DFT results

## Dy4ScS7 (space group C2/m)
r²SCAN+rVV10 results
formation energy: -2.40 eV per atom